{"compound": "amorphous indium zinc oxide with an atomic In:Zn ratio of 2:1", "system": "In atom (bonded to 6 O; 2.81 Å from the defect) at an O vacancy holding two H (charge +2; as one H on metal and a hydroxyl; the missing O was bonded to 1 In and 2 Zn; nearest metals Zn at 1.7 Å, In at 2.1 Å, Zn at 2.5 Å, In at 3.4 Å and In at 3.5 Å)", "method": "r²SCAN", "remark": "not checked against measurements; a learned potential made the glass; without the cell's charged background, about 0.2 eV higher per unit of positive charge; with the core hole its sign may differ", "initial-state In 1s binding-energy shift (relative to its element's mean in the defect-free film) [eV]": -0.15, "initial-state In 1s binding-energy shift (relative to the same atom without the defect) [eV]": 0.25}
{"compound": "amorphous In-Ga-Zn oxide (In:Ga:Zn = 3:1:1)", "system": "mean spectrum of 8 random O atoms, defect-free, quenched sample 7, 1 eV broadening, energy scale calibrated to ZnO's measured peak", "method": "r²SCAN with half a core hole", "remark": "such values missed their lab check; a learned potential made the glass", "onset of the O K-edge absorption (where the cross-section reaches 0.25 Mb) [eV]": 531.72, "centroid of the O K-edge absorption (over 528 to 548 eV) [eV]": 538.71, "peak energy of the O K-edge absorption (the only peak) [eV]": 534.8}
{"compound": "first intermediate in the aqueous cleavage of the Si-N bond of Si(OH)3-N(SiH3)2 (a cluster model of silicon nitride) by H2O2 (keeping its O-O bond)", "system": "3 further explicit waters, etchant at 1 mol/L, associative path; at this point: adduct", "method": "ωB97M-V/SMD//B3LYP-D4", "Si-N Wiberg bond order (bond to the leaving group)": 0.66, "intrinsic atomic orbital charge on the central Si [e]": 1.82, "intrinsic atomic orbital charge on the leaving N [e]": -1.34}
{"compound": "bare monoclinic HfO2(001)", "system": "surface Hf atom (bonded to 5 O, and to Cl of the adsorbate; 0.7 Å below the adsorbate-free surface's top heavy atom) beside reacted TaCl5 (split into Cl4Ta (on Hf and O) and Cl (on Hf)), coverage 0.95 per nm²", "method": "r²SCAN on r²SCAN+rVV10 geometries", "remark": "the surface is metastable, as it has a lower form; other products may be lower", "Bader charge of Hf (ground state) [e]": 2.59, "Bader charge of Hf (with the core hole, counting its charge) [e]": 2.71}
{"compound": "fluorinated (111) facet of bixbyite-phase Y₂O₃ with 3.1 bridge-bonded F per nm²", "system": "etch step *YF + *O + HF(g) + HF(g) → *YF-F + *O-H + HF(g) (HF splitting its H-F bond over YF and O, with a second HF as the proton's relay), at a site with one Y that starts bonded to O at 2.21, O at 2.27, O at 2.30, O at 2.32, O at 2.34 and F at 2.40 Å, 1.94 nm² cell", "method": "HSE06-D3(BJ)//r²SCAN+rVV10", "computed gap of the thin slab with its surface states (before the step) [eV]": 5.15, "highest occupied level of the slab (before the step, relative to vacuum) [eV]": -6.79, "lowest unoccupied level of the slab (before the step, relative to vacuum) [eV]": -1.63, "computed gap of the thin slab with its surface states (after the step, with any gaseous product gone) [eV]": 5.19, "highest occupied level of the slab (after the step, with any gaseous product gone, relative to vacuum) [eV]": -7.04, "lowest unoccupied level of the slab (after the step, with any gaseous product gone, relative to vacuum) [eV]": -1.84}
{"compound": "loss of one H atom from adsorbed Hf(NH₂)Br₂ to the Hf/N-terminated HfN(100) surface, leaving Hf(NH)Br₂* and H*", "method": "optB88-vdW//rev-vdW-DF2", "remark": "this method puts whole depositions too far uphill", "reaction energy (each species adsorbed separately) [eV]": -0.47}
{"compound": "non-crystalline In–Ga–Zn oxide with [In]:[Ga]:[Zn] = 3:2:1", "system": "O atom (bonded to 2 In and 1 Ga; 3.15 Å from the defect) at interstitial H (charge -1; as a hydroxyl; nearest metals Ga at 2.5 Å, Ga at 2.6 Å, Ga at 2.6 Å, In at 2.8 Å and In at 2.8 Å)", "method": "r²SCAN", "remark": "not checked against measurements; a learned potential made the glass; it may ionize in a larger cell; metals trap two of the electrons, and in HSE06 such forms are almost never as stable as charge +1; includes a lasting rearrangement of the glass; without the cell's charged background, about 0.2 eV higher per unit of positive charge; with the core hole its sign may differ", "initial-state O 1s binding-energy shift (relative to its element's mean in the defect-free film) [eV]": -0.21, "initial-state O 1s binding-energy shift (relative to the same atom without the defect) [eV]": 0.17}
{"compound": "zinc-blende aluminum phosphide", "system": "Re substitutional on Al", "method": "r²SCAN with HSE06 band edges", "highest stable charge [e]": 2, "lowest stable charge [e]": 0.00}
{"compound": "amorphous SiO₂ sandwiched between TaN(001) electrodes with 4.0 additional O atoms/nm²", "system": "N atom (bonded to 5 Ta at 2.03 to 2.17 Å; 3.2 Å from the defect's centre; 2.7 Å into the electrode from the electrode's outer plane) at interstitial O (3.3 Å into the electrode from the electrode's outer plane) in a stack", "method": "r²SCAN ΔSCF", "remark": "atoms' shifts narrowly missed their lab check; one small model of the interface; includes a wider rearrangement of the stack", "core-level N 1s binding-energy shift (relative to the same atom without the defect) [eV]": -1.37}
{"compound": "an O vacancy with added H near the interface of amorphous ZrO2 on amorphous Al2O3", "system": "1.8 Å into the amorphous ZrO2 from interface 1", "method": "HSE", "remark": "one site in one model; a lower structure may be missing; the passivant doesn't stay bonded at the defect; its depth differs with its charge; not checked against measurements", "passivation reaction energy (negative if exothermic) exchanging atoms with H2 molecules (Fermi level at mid-gap of amorphous ZrO2) [eV]": 0.09}
{"compound": "amorphous In-Ga-Zn oxide (In:Ga:Zn = 2:1:1)", "system": "O atom (of a hydroxyl; neighbours Ga at 1.89 Å (which has 4 O), In at 2.22 Å (6 O); H at 0.966 Å; 0.97 Å from the defect) at interstitial H (charge +1; as a hydroxyl; nearest metals Ga at 2.5 Å, In at 2.7 Å, In at 3.0 Å, In at 3.3 Å and Zn at 3.5 Å), 1 eV broadening, energy scale calibrated to ZnO's measured peak", "method": "r²SCAN with half a core hole", "remark": "such values missed their lab check; a learned potential made the glass", "onset of the O K-edge absorption (where the cross-section reaches 0.25 Mb) [eV]": 534.32, "centroid of the O K-edge absorption (over 528 to 548 eV) [eV]": 540.15, "peak energy of the O K-edge absorption (1st of 2 peaks) [eV]": 536.4, "peak energy of the O K-edge absorption (2nd of 2 peaks) [eV]": 540.8}
{"compound": "tetragonal BaTiO3", "space_group": "P4mm", "system": "Pb on Ti's site", "method": "r²SCAN with HSE06 band edges", "remark": "the perfect host is probably unstable at 0 K; such peaks were too low in GaN", "emission peak if radiative (hole capture at charge -2) [eV]": 1.65}